Simulation summary

PBE run on CrSeF (I41md, No. 109) finished: largest atomic moment = 2.66 μB, magnetisation = 0.61 T, lead of parallel spins over the best other order = 35 meV per magnetic atom
r²SCAN+rVV10 run on Sr2ThF8 (I4/mmm), no spin finished: density = 4.87 g/cm³, cohesive energy = 5.90 eV/atom
r²SCAN+rVV10 run on RbSb2 (C2/m, No. 12) finished: formation energy = -0.40 eV/atom
r²SCAN+U run on RhFeO4 (Cmmm, No. 65) finished: density = 5.90 g/cm³, energy above competing phases = 62 meV/atom, states at Fermi level = 0.05 per eV per atom